Calculated properties

a mean-field microkinetic model on RPBE//rev-vdW-DF2 (worse than guessing on published processes) run on thermal atomic layer deposition of Mo2N from Mo(C6H6)2 followed by NH3 and then H2 on the Mo/N-terminated (001) surface of β-Mo2N, doses: 10 Pa for 2 s then 100 Pa for 10 s then 100 Pa for 10 s, with 5 s purges (remark: this model missed its lab check; the model lacks some of a nitride's states, so a lack of growth may be false; the model has no sink for the precursor's carbon, so any that stays limits growth; saturation is unsure, as dense layers rebuild the surface; no growth of Mo2N; that may be false, as this functional puts deposition too far uphill) finished: net Mo growth per cycle (400 °C) = 0.00 atoms/nm², net N growth per cycle (400 °C) = 0.00 atoms/nm²
a mean-field microkinetic model on rev-vdW-DF2 (worse than guessing on published processes) run on thermal-mode ALD of Mo5Si3, step 1 MoCl5, step 2 SiH4, on the Si-terminated Mo5Si3(110) growth surface, doses: 10 Pa for 2 s then 100 Pa for 10 s, with 5 s purges (remark: this model missed its lab check; some by-products' volatility is assumed; no growth of Mo5Si3; that may be false, as this functional puts deposition too far uphill; the amount may depend on the film's assumed reach) finished: net Mo growth per cycle (200 °C) = 0.00 atoms/nm², net Si growth per cycle (200 °C) = 0.00 atoms/nm², net Mo growth per cycle (300 °C) = 0.00 atoms/nm², net Si growth per cycle (300 °C) = 0.00 atoms/nm², net Mo growth per cycle (400 °C) = 0.00 atoms/nm², net Si growth per cycle (400 °C) = 0.00 atoms/nm²
a mean-field microkinetic model on RPBE//rev-vdW-DF2 (worse than guessing on published processes) run on thermal-mode ALD Mo on Mo(110) (precursor: Mo(C6H6)(CO)3, co-reactant: N2H4), doses: 10 Pa for 2 s then 100 Pa for 10 s, with 5 s purges (remark: this model missed its lab check; the model has no sink for the precursor's carbon, so any that stays limits growth; saturation is unsure, as dense layers rebuild the surface; self-limited growth, with solid Mo2C favoured; the precursor alone deposits more if its residues can form a compound; not yet steady; growth that counts as self-limited may still rise with the dose) finished: net Mo growth per cycle (200 °C) = 4.4 atoms/nm²
a mean-field microkinetic model on optB88-vdW//rev-vdW-DF2 (worse than guessing on published processes) run on Mo(N(CH3)2)4 → SiH2I2 thermal ALD cycle for MoSi2 on Si-terminated tetragonal MoSi2(112), doses: 10 Pa for 2 s then 100 Pa for 10 s, with 5 s purges (remark: this model missed its lab check; growth from the precursor alone may be false; the model has no sink for the precursor's carbon, so any that stays limits growth; unlimited, CVD-like growth from an endless supply of gas, off the film's composition, with solid Si3N4 favoured) finished: net Mo growth per cycle (300 °C) = 100 atoms/nm², net Si growth per cycle (300 °C) = 0.036 atoms/nm²